Computed values

Compound  Symmetry  Method  Remark  E_f [eV atom⁻¹]
LaOs₂Zn₂C  P4/mmm  BLYP  doubtful: it includes the strain energy of another functional's geometry  -0.28
RuIrCo  P3m1  DFT (PBEsol)  -  0.03
La4Ag2PbGa  R-3m  HSE06 hybrid DFT  doubtful: it includes the strain energy of another functional's geometry  -0.52
CeBiTe  P4/nmm  DFT (PBEsol)  -  -1.02
Zn8SeS3Te4  C2  r2SCAN-L  doubtful: it includes the strain energy of another functional's geometry  -0.69
Au2AlGaS4  I222  HSE06+D3(BJ)  doubtful: it includes the strain energy of another functional's geometry  -0.70
Mn₂Co₃Ge  P3̄m1  DFT (PBEsol)  -  -0.18
CdSnCl₆  P312  PBEsol+D3  -  -1.14
Y₂Ni₄InSi₃  P4̄m2  DFT (PBEsol)  -  -0.75
BiTaTe₄  C2/m  LAK  doubtful: it includes the strain energy of another functional's geometry  -0.12
CS₂  Cmce  HSE06 hybrid DFT  doubtful: it includes the strain energy of another functional's geometry  0.35
Pt₅Cu₂Al₇  Cmmm  r2SCAN meta-GGA  doubtful: it includes the strain energy of another functional's geometry  -0.82
Ta2Ni5Pd5  Pmmm  DFT-LDA  doubtful: it includes the strain energy of another functional's geometry  -0.28
Fe₅Pt₄Ni  Pmmm  r2SCAN+rVV10  -  -0.28
CrNi₆Al  P4/mmm  MS0  doubtful  -0.22
Ge2CdBr6  P-31m  DFT-LDA  -  -1.17